Computed values

formula	system	functional	remark	isotropic hyperfine coupling constant A_iso of the 73Ge nucleus with the most spin density, charge state 0 [MHz]
H interstitial near the GeO2–Ge(110) interface	1.8 Å inside a-GeO2 from interface 2, O coordination number 1 (q = +1) and 1 (q = -1)	HSE	one site in one model; the H stays a proton, with its electrons on the stack's own atoms; this method missed its lab check	-273.6